DFT results

Crystal	Space group	Case	Method	Remark	Result
rhombohedral molybdenum(IV) sulfide	-	Co at an interstitial site, growth conditions chosen to minimise the dopant's formation energy, Co chemical potential 0 eV referenced to the element	r2SCAN+rVV10 with HSE06 band edges	a lower state may be missing; not checked against measurements	formation energy with Fermi level at valence band top (charge +2) 0.40 eV; formation energy with Fermi level at valence band top (charge +1) 0.32 eV; formation energy with Fermi level at valence band top (charge 0) 1.12 eV; formation energy with Fermi level at valence band top (charge -1) 1.96 eV; formation energy with Fermi level in mid gap 1.03 eV
amorphous In-Ga-Zn oxide (In:Ga:Zn = 1:3:2)	-	O atom (bonded to 2 In and 2 Ga; 3.36 Å from the defect) at interstitial H (charge -1; as H on metal; nearest metals Ga at 1.5 Å, Zn at 2.6 Å, Ga at 3.0 Å, Ga at 3.0 Å and Ga at 3.1 Å)	r2SCAN meta-GGA	such values missed their lab check; a learned potential made the glass; usually not the lowest form at this charge	quadrupole coupling C_Q of ¹⁷O -0.56 MHz; field-gradient asymmetry η 0.47
aminated monoclinic HfO2(001), with 3.8 bridging NH2 and 3.8 bridging OH per nm²	-	etch step *Hf + *NH2 + HCl(g) → *Hf-Cl + NH3(g) (HCl turning NH2 into NH3), 1.06 nm² cell	RPBE//r2SCAN+rVV10	not checked against measurements; a better way to the gas may need less; no saddle was found; the barrier from the intact adsorbed state is unknown; the surface is metastable, as it has a lower form	overall barrier (largest rise from any state to a later one, desorption included) 0.28 eV
Mg-Mo co-doped wurtzite GaN with 6.25% Mg and 2.08% Mo on the cation sites	-	cell and ions relaxed to zero stress, single Ga₄₄Mg₃MoN₄₈ SQS cell	r2SCAN+rVV10	not checked against measurements	static permittivity perpendicular to c (at fixed strain) 10.13; static permittivity along c (at fixed strain) 11.51
single gas-phase pair of neutral Co and Hg atoms	-	lowest-energy electronic solution found	scalar-relativistic r2SCAN	-	energy of the next electron configuration found above the lowest (0.35 Å apart) 0.06 eV; energy of the next electron configuration found above the lowest (0.4 Å apart) 0.34 eV; energy of the next electron configuration found above the lowest (1 Å apart) 0.39 eV; energy of the next electron configuration found above the lowest (1.1 Å apart) 0.14 eV; energy of the next electron configuration found above the lowest (1.2 Å apart) 0.09 eV; energy of the next electron configuration found above the lowest (1.3 Å apart) 0.09 eV
amorphous InGaZnO4 (cooled at 3 K/ps)	-	In atom (neighbours O at 2.00, 2.01, 2.20, 2.21 and 2.39 Å; nearest metal Zn at 3.08 Å; 3.88 Å from the defect) at an O vacancy (charge +2; the missing O was bonded to 2 Ga and 1 Zn; nearest metals Ga at 1.9 Å, Ga at 2.0 Å, Zn at 2.7 Å, Zn at 2.8 Å and Zn at 3.2 Å)	HSE06 on r2SCAN geometries	such values missed their lab check, which had only other elements; a learned potential made the glass	quadrupole coupling C_Q of ¹¹⁵In -502 MHz; field-gradient asymmetry η 0.17
surface-fluorinated monoclinic HfO₂(1̄11) (F coverage: 18.3 atoms/nm²)	-	reaction Hf(acac)3* + F* + Hacac(g) → Hf(acac)4* + HF(g) at a top Hf atom (originally bonded to already come out onto the surface, 6.3 Å from its site, and has 6 F), rebuilt surface, 1.31 nm² simulation cell	r2SCAN+rVV10	not checked against measurements; a state may be metastable; crowded by its periodic images; the surface has many rebuilt forms, and lower ones may exist; the surface is metastable, as it has a lower form	reaction energy of the ligand's uptake 0.69 eV
SiOCH model surface of methylated a-SiO₂ (2.8 Si-CH₃/nm², 1.4 OH/nm²)	-	reaction O-H* + Ru(chd)(CO)3 → O-Ru(CO)3(chd·H)* (Ru(chd)(CO)3 = tricarbonyl(1,3-cyclohexadiene)ruthenium) at a full inhibitor layer of bis(dimethylamino)dimethylsilane (bound by SiMe2(NMe2)2 + H* → SiC4H12N* + C2H7N; 0.7 per nm²), cell footprint 1.45 nm², gas pressure set to 10 Pa	transition-state theory on HSE06-D3(BJ)//r2SCAN+rVV10	not checked against measurements; from a constrained structure, not a true saddle; one patch of a glass that a learned potential made; the slab may have a lower form; with estimated vibrations	log10 of the rate constant of the reaction from the adsorbed state in s⁻¹ (250 °C) -22.3
bare ruthenium(0001)	-	dichlorobis(cyclopentadienyl)hafnium adsorbed on a full inhibitor layer of butanethiol (bound by BuSH → C4H9S* + ½ H2; 5.7 per nm²), less one molecule per cell,, slab cell with a surface area of 1.57 nm²	optB88-vdW//r2SCAN+rVV10	not checked against measurements	molecular adsorption energy (negative if bound) -0.82 eV
SiH₃ adsorbed on Cu(111)	-	lateral cell area: 0.9 nm²	RPBE//rev-vdW-DF2	-	mean formation energy per adsorbate (1.1 per nm², against SiH4(g) and H2(g)) -0.03 eV; mean formation energy per adsorbate (2.2 per nm², against SiH4(g) and H2(g)) -0.04 eV; mean formation energy per adsorbate (3.3 per nm², against SiH4(g) and H2(g)) -0.06 eV; mean formation energy per adsorbate (4.4 per nm², against SiH4(g) and H2(g)) -0.05 eV; mean formation energy per adsorbate (5.5 per nm², against SiH4(g) and H2(g)) 0.05 eV; mean formation energy per adsorbate (6.7 per nm², against SiH4(g) and H2(g)) 0.23 eV
interstitial O in amorphous In-Ga oxide (In:Ga = 1:2)	-	at a site where it rests at charge 0 as a peroxide ion, with O bonded to Ga at 1.97 Å, Ga at 1.99 Å, and O bonded to Ga at 2.13 Å, In at 2.23 Å	HISS	a learned potential made the glass; not checked against measurements, and a related check on crystals missed; one site in one model	transition level below conduction band (0/-2) 1.38 eV; transition level above valence band (0/-2) 2.57 eV
bixbyite indium sesquioxide	-	B at an interstitial site, defects of charge +3 at 1 × 10²⁰ cm⁻³, no scattering by free electrons or holes	HSE06 (partly with r2SCAN force constants) + T-matrix and Boltzmann transport	the same calculation in r2SCAN missed its lab check on dopants that give free carriers; the defect's scattering is probably a little low	mean phonon-defect scattering rate (0.5 THz) 0.18 ns⁻¹; mean phonon-defect scattering rate (1 THz) 3.2 ns⁻¹; mean phonon-defect scattering rate (1.5 THz) 19 ns⁻¹; mean phonon-defect scattering rate (2 THz) 64 ns⁻¹; mean phonon-defect scattering rate (3 THz) 150 ns⁻¹; mean phonon-defect scattering rate (4 THz) 130 ns⁻¹
chlorine-on-oxygen substitutional defect in amorphous indium-gallium-zinc oxide (In:Ga:Zn molar ratio of 10:1:1)	-	O site originally coordinated by Ga (1.84 Å) and two In (2.04, 2.14 Å), EF at the CBM, referenced to ½Cl₂ and ½O₂	HSE06 hybrid DFT	a learned potential made the glass; not checked against measurements; one site in one model; includes a lasting rearrangement of the glass	formation energy (charge +1) 1.39 eV
unsupported (112) nanosheet comprising 8 cationic layers of t-ZrO₂ (P42/nmc)	-	indices referred to a 3.6 × 3.6 × 5.2 Å cell, 1 × (2 N substituting for 3 O) per 37 Å² surface cell on each side	LDA on r2SCAN+rVV10 geometries	not checked against measurements; it may have no barrier to the lower form; only metastable	surface energy (mean of both faces, relative to the crystal and free NH3 and H2O at 0 K) 3.7 J/m²; energy relative to the bulk monoclinic (P21/c) phase and free NH3 and H2O at 0 K 1113.7 meV per cation; energy change from the bare film (per 3 O replaced by 2 N, taking up NH3 and giving off H2O, negative if favorable) 4.323 eV; magnitude of the difference between its faces' vacuum levels 0.14 eV
initially clean buckled-dimer Si(100)-p(2×2) with 13.5 F atoms added per nm²	-	one impact of a neutral 50 eV Ar atom, incident at 75° from the normal, on a line that passes 1.42 Å from F 0.9 Å above the top and 1.69 Å from F 0.3 Å above the top, slab at 0 K, depths below the host's highest atom, negative above it	r2SCAN molecular dynamics	one trajectory, not a mean	distance from the projectile to its nearest atom (at 26 fs) 2.30 Å; distance from the projectile to its nearest atom (at 30.2 fs) 2.60 Å; distance from the projectile to its nearest atom (at 40.5 fs) 1.79 Å; distance from the projectile to its nearest atom (at 56.5 fs) 2.36 Å; distance from the projectile to its nearest atom (at 87.4 fs) 2.35 Å; distance from the projectile to its nearest atom (at 118.2 fs) 3.11 Å
Zn2SnO4	P4122	C on Zn's site, on the 4a site with 6 O neighbours at a mean 2.13 Å, in the growth that favours it most, with chemical potentials relative to the elements of 0 eV for C and -0.99 eV for Zn	r2SCAN with HSE06 band edges	a lower state may be missing; not checked against measurements	formation energy with Fermi level at valence band top (charge +2) -2.16 eV; formation energy with Fermi level in mid gap 1.11 eV